{"formula": "V2RuGa", "sg": "F-43m", "xc": "r2SCAN", "volume [Å³ per atom]": 13.7}